DFT results

Within r2SCAN meta-GGA, AuSn3 [Pm-3m] (remark: doubtful) is found to have a density of states within about 0.2 eV of the Fermi level of 0.345 states/eV per atom.
Within DFT (PBE), AgAl [P-3m1] (remark: doubtful) is found to have a density of states within about 0.2 eV of the Fermi level of 0.254 states/eV per atom.
SnSr2 [Pnma] was studied in PET-OMAD-S (machine-learned potential), where its bulk modulus equals 25 GPa.
Within GW (G0W0@PBE), Al2AsGaP2 [P3m1] is found to have a calculated band gap of 2.04 eV.
Within DFT (PBE), In [I4/mmm] is found to have a density of states within about 0.4 eV of the Fermi level of 0.435 states/eV per atom.
Within PET-OMAD-S (machine-learned potential), Cl4Cs3K [Pm-3m] is found to have a bulk modulus of 14 GPa.
Within DFT-LDA, CdSc2Zn [Fm-3m] is found to have an energy of formation of -0.36 eV/atom.
Within DFT (PBEsol), Cd2BeSeTe2 [I-4m2] is found to have a lowest optical phonon at the zone centre (negative if imaginary) of 39.00 cm⁻¹, a mean lattice thermal conductivity at 300 K of 6.011 W/(m K), a lattice thermal conductivity across the c axis at 300 K of 6.754 W/(m K) and a mean lattice thermal conductivity at 300 K with a single isotope of each element of 6.174 W/(m K).